DFT results

ScCrS$_3$ (space group P6$_3$22, #182) | r²SCAN | crystallographic density D$_x$: 3.35 g/cm³ | energy relative to competing phases: 53 meV per atom | cohesive energy (E$_{coh}$): 4.84 eV per atom
Ti$_7$B$_3$ (space group P6$_3$/mcm, #193) | r²SCAN | V/N: 13.1 A^3/atom